DFT results

Q: What does ωB97X-D3(BJ) give for the post-reaction complex of the ligand exchange MoCl$_{4}$ + Zn(C$_{2}$H$_{5}$)$_{2}$ → Mo(C$_{2}$H$_{5}$)Cl$_{3}$ + Zn(C$_{2}$H$_{5}$)Cl in the gas phase (in the S = 1 spin state)?
A: The MBO(Cl–Zn) for the shorter additional inter-reactant bond is 0.26, the length of the longer additional bond between the reactants (Cl-Zn) is 2.58 Å, the MBO(Cl–Zn) for the longer additional inter-reactant bond is 0.26, the Hirshfeld fragment charge (first reactant) is -0.24 e and the net spin population on the first reactant fragment is 1.96.